{"formula": "TlIF4", "sg": "C2/c, no. 15", "xc": "r²SCAN", "NN I–F separation [Å]": 2.04, "NN Tl–F separation [Å]": 2.75}
{"formula": "PaCo3Na4O8", "sg": "C2/m, no. 12", "xc": "r2SCAN+U", "total spin magnetic moment with spin-orbit coupling [μB per formula unit]": 2.00}
{"formula": "ordered LaOBr0.25Cl0.75", "sg": "P4mm, no. 99", "xc": "r²SCAN", "energy separation between the two highest valence bands [eV]": 0.00}
{"formula": "Ru3Sc3Ge2P", "sg": "P-62m, no. 189", "xc": "r²SCAN", "4p-projected electron count per Ge site in the occupied bands": 3.2, "EF-referenced center of mass of the occupied Ge 4p partial DOS [eV]": -3.03, "3p-projected electron count per P site in the occupied bands": 3.4, "EF-referenced center of mass of the occupied P 3p partial DOS [eV]": -5.60}
{"formula": "ordered Ba0.5Sr0.5Mg5", "sg": "Pmmm, no. 47", "xc": "r²SCAN", "remark": "metallic, and in good metals electrons carry most of the heat", "Pugh's ratio B/G": 1.48, "compressional wave velocity [km s⁻¹]": 5.02, "vt [km s⁻¹]": 3.00, "average acoustic velocity [km s⁻¹]": 3.32, "ΘD [K]": 323, "minimal lattice thermal conductivity (k_min) [W/m-K]": 0.66}
{"formula": "MnBaPoO6", "sg": "P312, no. 149", "xc": "r2SCAN shifted to the HSE06 gap", "long-wavelength limit of the optical refractive index n∞": 2.11, "high-frequency relative permittivity": 4.44, "refractive index at 589 nm": 2.20, "birefringence in the long-wavelength limit": 0.170, "optical birefringence at 589 nm": 0.214, "Abbe number (νd)": 14}
{"formula": "Cu2Ce2O2TeSe", "sg": "P4mm, no. 99", "xc": "r²SCAN", "average Bader volume per Ce atom [Å³]": 18.9, "average Bader volume per Cu atom [Å³]": 14.1, "average Bader volume per O atom [Å³]": 13.0, "average Bader volume per Te atom [Å³]": 32.7, "average Bader volume per Se atom [Å³]": 26.0}
{"formula": "Ca3Ni2Si4", "sg": "C2/m", "xc": "r²SCAN", "average interband ε₂ between 800 and 2500 nm": 26}
{"formula": "PtCo4Sc5", "sg": "P4/mmm, no. 123", "xc": "r²SCAN", "magnetisation μ0M [T]": 0.091, "spin polarization of the density of states at the Fermi level [%]": 30}
{"formula": "Zn2PtCa2", "sg": "C2/m, no. 12", "xc": "r²SCAN", "cell volume per atom [Å3/atom]": 22.5}
{"formula": "BaAu4In2Ga", "sg": "R-3m", "xc": "r²SCAN", "cell volume per atom [Å3/atom]": 23.3}
{"formula": "LaNiAuSi2", "sg": "I-4m2", "xc": "r²SCAN", "lanthanum 5d density of states at the Fermi energy per eV per lanthanum atom": 0.48, "lanthanum 4f density of states at the Fermi energy per eV per lanthanum atom": 0.082, "nickel 3d density of states at the Fermi energy per eV per nickel atom": 0.65, "gold 5d density of states at the Fermi energy per eV per gold atom": 0.11, "silicon 3p density of states at the Fermi energy per eV per silicon atom": 0.27}
{"formula": "SrGaO4B", "sg": "Pccn, no. 56", "xc": "r²SCAN", "electron effective mass for density of states calculations [mₑ]": 0.52, "effective density of states at the conduction band edge at 300 K [per cm³]": 9.4e+18, "splitting between the lowest and second-lowest conduction bands [eV]": 0.43, "mh* [mₑ]": 5.9, "hole DOS effective mass [mₑ]": 6.9, "effective density of states for holes at T = 300 K [per cm³]": 4.5e+20}
{"formula": "Ca3Cu2", "sg": "Cmc21", "xc": "r2SCAN+rVV10", "stiffness coefficient c11 [GPa]": 54.4, "stiffness coefficient c12 [GPa]": 24.1, "stiffness coefficient c13 [GPa]": 23.0, "stiffness coefficient c22 [GPa]": 47.1, "stiffness coefficient c23 [GPa]": 18.1, "stiffness coefficient c33 [GPa]": 41.6}
{"formula": "Al16Pd3Y4", "sg": "P4/mmm, no. 123", "xc": "r²SCAN", "calculated Eg [eV]": 0.00}
{"formula": "LaIr2SnAs", "sg": "P4/nmm", "xc": "r²SCAN", "cell volume per atom [Å3/atom]": 20.5}
{"formula": "KNiGa2(PO4)3·2H2O", "sg": "C2/c, no. 15", "xc": "r2SCAN+U", "effective density of states for holes at T = 300 K [per cm³]": 1.7e+20, "energy offset ΔE to the next same-spin valence band [eV]": 0.00, "depth of the opposite-spin valence-band top below the VBM [eV]": 0.14}
{"formula": "Fe2MnKBr8", "sg": "P1, no. 1", "xc": "HSE06", "calculated Eg [eV]": 1.48}
{"formula": "SrMg4Ir", "sg": "Pmma", "xc": "r²SCAN", "calculated Eg (with SOC) [eV]": 0.00}
{"formula": "Bi2Pd3As", "sg": "Cmc21, no. 36", "xc": "r²SCAN", "formation enthalpy [eV/atom]": -0.31}
{"formula": "fresnoite-type V3Rb2O8", "xc": "r2SCAN+U", "bulk modulus B0 [GPa]": 42}
{"formula": "PaCsSe2Cl", "sg": "P21/m, no. 11", "xc": "r2SCAN+rVV10", "distance to the convex hull [meV/atom]": 45, "atomization energy per atom [eV/atom]": 4.74, "theoretical density [g/cm³]": 5.14, "formation energy E_f calculated with spin–orbit coupling (SOC) [eV/atom]": -1.872}
{"formula": "Cs3GeTe3", "sg": "C2/c", "xc": "r2SCAN+rVV10", "average Bader volume per Cs atom [Å³]": 40.6, "average Bader volume per Ge atom [Å³]": 20.9, "average Bader volume per Te atom [Å³]": 53.7}
{"formula": "Sr2PH", "sg": "P21/c, no. 14", "xc": "r²SCAN", "calculated minimum direct band gap [eV]": 2.06}